{"formula": "amorphous Ga-Zn oxide (Ga:Zn = 5:1)", "case": "Ga atom (with a share of the trapped electrons; neighbours O at 1.86, 1.90 and 1.94 Å; nearest metal Ga at 2.46 Å; 1.56 Å from the defect) at an O vacancy (charge 0; the missing O was bonded to 3 Ga and 1 Zn; nearest metals Ga at 1.6 Å, Ga at 1.8 Å, Ga at 2.1 Å, Zn at 2.7 Å and Ga at 3.5 Å)", "xc": "HSE06 ΔSCF on r²SCAN geometries", "remark": "not checked against measurements; a learned potential made the glass", "Ga 2p BE shift vs. mean Ga BE of the defect-free film [eV]": -0.48}
{"formula": "non-crystalline In–Ga–Zn oxide with [In]:[Ga]:[Zn] = 1:3:6", "case": "Ga atom (with a share of the trapped electrons; neighbours O at 1.89, 1.93 and 1.95 Å; nearest metal Zn at 2.55 Å; 2.29 Å from the defect) at interstitial H (charge -1; as a hydroxyl; nearest metals Ga at 2.3 Å, Zn at 2.3 Å, Zn at 2.6 Å, Zn at 2.7 Å and Zn at 2.8 Å)", "xc": "r²SCAN ΔSCF", "remark": "not checked against measurements; a learned potential made the glass; metals trap two of the electrons, and in HSE06 such forms are almost never as stable as charge +1; without the cell's charged background, about 0.2 eV higher per unit of positive charge", "Ga 2p BE shift vs. mean Ga BE of the defect-free film [eV]": -0.44}
{"formula": "non-crystalline Al₂O₃ layer over a non-crystalline InGa₃Zn₂O₈ underlayer", "case": "Ga atom (bonded to 4 O at 1.85 to 1.93 Å; 2.3 Å from the defect's centre; 1.1 Å into the amorphous InGa3Zn2O8 from the interface) at an O vacancy with added 2 H (charge +4; 0.4 Å into the amorphous Al2O3 from the interface) in a stack", "xc": "HSE06 ΔSCF", "remark": "atoms' shifts narrowly missed their lab check; one small model of the interface; includes a wider rearrangement of the stack; an unsure alignment; the passivant doesn't stay bonded at the defect", "EB − ⟨EB⟩ for Ga 2p (average taken inside the amorphous InGa₃Zn₂O₈ without the defect) [eV]": 1.12}
{"formula": "non-crystalline In–Ga–Zn oxide with [In]:[Ga]:[Zn] = 1:4:1", "case": "Ga atom (neighbours O at 1.81, 1.84 and 1.91 Å; H at 1.56 Å; nearest metal In at 3.19 Å; 1.56 Å from the defect) at an O vacancy holding two H (charge 0; as two H on metals; the missing O was bonded to 3 Ga; nearest metals Ga at 2.1 Å, Ga at 2.3 Å, Ga at 2.9 Å, Zn at 3.0 Å and Ga at 3.2 Å)", "xc": "HSE06 ΔSCF on r²SCAN geometries", "remark": "not checked against measurements; a learned potential made the glass; includes a lasting rearrangement of the glass", "Ga 2p BE shift vs. mean Ga BE of the defect-free film [eV]": -0.01}
{"formula": "non-crystalline In–Ga–Zn oxide with [In]:[Ga]:[Zn] = 3:2:1", "case": "Ga atom (neighbours O at 1.84, 1.84 and 1.88 Å; H at 1.65 Å; nearest metal In at 3.18 Å; 1.65 Å from the defect) at an O vacancy holding two H (charge 0; as two H on metals; the missing O was bonded to 2 In, 1 Ga and 1 Zn; nearest metals Zn at 1.7 Å, Ga at 2.0 Å, In at 2.8 Å, In at 2.8 Å and In at 3.2 Å)", "xc": "LAK ΔSCF on r²SCAN geometries", "remark": "not checked against measurements; a learned potential made the glass; includes a lasting rearrangement of the glass", "Ga 2p BE shift vs. mean Ga BE of the defect-free film [eV]": 0.05}
{"formula": "amorphous Ga-Zn oxide (Ga:Zn = 2:1)", "case": "Ga atom (neighbours O at 1.83, 1.83, 1.83 and 1.89 Å; nearest metal Zn at 2.73 Å; 3.57 Å from the defect) at interstitial H (charge +1; as a hydroxyl; nearest metals Ga at 2.2 Å, Ga at 2.4 Å, Ga at 2.6 Å, Ga at 3.1 Å and Zn at 3.3 Å)", "xc": "HSE06 ΔSCF on r²SCAN geometries", "remark": "not checked against measurements; a learned potential made the glass; without the cell's charged background, about 0.2 eV higher per unit of positive charge", "Ga 2p BE shift vs. mean Ga BE of the defect-free film [eV]": -0.14}
{"formula": "indium gallium oxide (amorphous, 1 In per 5 Ga)", "case": "Ga atom (with a share of the trapped electrons; neighbours O at 1.86, 1.88 and 1.92 Å; nearest metal Ga at 2.59 Å; 1.59 Å from the defect) at an O vacancy (charge 0; the missing O was bonded to 3 Ga; nearest metals Ga at 1.4 Å, Ga at 1.6 Å, Ga at 2.8 Å, Ga at 3.2 Å and Ga at 3.4 Å)", "xc": "HSE06 ΔSCF on r²SCAN geometries", "remark": "not checked against measurements; a learned potential made the glass", "Ga 2p BE shift vs. mean Ga BE of the defect-free film [eV]": -0.53}
{"formula": "gallium zinc oxide (amorphous, 1 Ga per 5 Zn)", "case": "Ga atom (with a share of the trapped electrons; neighbours O at 1.85, 1.89 and 1.92 Å; nearest metal Zn at 2.47 Å; 4.17 Å from the defect) at interstitial H (charge -1; as a hydroxyl; nearest metals Zn at 2.4 Å, Ga at 2.4 Å, Zn at 2.5 Å, Zn at 2.7 Å and Zn at 2.7 Å)", "xc": "r²SCAN ΔSCF", "remark": "not checked against measurements; a learned potential made the glass; metals trap two of the electrons, and in HSE06 such forms are almost never as stable as charge +1; includes a lasting rearrangement of the glass; without the cell's charged background, about 0.2 eV higher per unit of positive charge", "Ga 2p BE shift vs. mean Ga BE of the defect-free film [eV]": -0.75}
{"formula": "GaAs (gallium(III) arsenide)", "case": "vacant arsenic site neighboring gallium on the arsenic site, charge -1, atom: Ga with 4 Ga at 2.34 to 2.42 Å, part of the defect", "xc": "PBEsol ΔSCF on r²SCAN geometries", "remark": "such values missed their lab check, which had only other elements; one k-point can split like atoms by about 0.3 eV", "Ga 2p XPS chemical shift relative to the defect-free host [eV]": -1.58}
{"formula": "amorphous Ga2O3", "case": "Ga atom (with a share of the trapped electrons; neighbours O at 1.90, 1.90 and 1.91 Å; nearest metal Ga at 2.41 Å; 1.65 Å from the defect) at an O vacancy holding one H (charge -1; as H on metal; the missing O was bonded to 3 Ga; nearest metals Ga at 1.7 Å, Ga at 1.7 Å, Ga at 2.0 Å, Ga at 3.3 Å and Ga at 3.3 Å)", "xc": "LAK ΔSCF on r²SCAN geometries", "remark": "not checked against measurements; a learned potential made the glass; metals trap two of the electrons; without the cell's charged background, about 0.2 eV higher per unit of positive charge", "Ga 2p BE shift vs. mean Ga BE of the defect-free film [eV]": -1.09}
{"formula": "gallium zinc oxide (amorphous, 1 Ga per 1 Zn)", "case": "Ga atom (neighbours O at 1.82, 1.84, 1.85 and 1.86 Å; nearest metal Ga at 2.80 Å; 2.42 Å from the defect) at interstitial H (charge +1; as a hydroxyl; nearest metals Ga at 2.4 Å, Zn at 2.6 Å, Ga at 2.7 Å, Zn at 2.9 Å and Ga at 3.1 Å)", "xc": "LAK ΔSCF on r²SCAN geometries", "remark": "not checked against measurements; a learned potential made the glass; without the cell's charged background, about 0.2 eV higher per unit of positive charge", "Ga 2p BE shift vs. mean Ga BE of the defect-free film [eV]": 0.08}
{"formula": "amorphous In-Ga oxide (In:Ga = 1:1)", "case": "Ga atom (neighbours O at 1.84, 1.88 and 1.92 Å; H at 1.55 Å; nearest metal In at 3.02 Å; 1.55 Å from the defect) at interstitial H (charge -1; as H on metal; nearest metals Ga at 1.5 Å, In at 2.3 Å, Ga at 3.2 Å, In at 3.3 Å and Ga at 3.3 Å)", "xc": "HSE06 ΔSCF on r²SCAN geometries", "remark": "not checked against measurements; a learned potential made the glass; usually not the lowest form at this charge; without the cell's charged background, about 0.2 eV higher per unit of positive charge", "Ga 2p BE shift vs. mean Ga BE of the defect-free film [eV]": -0.09}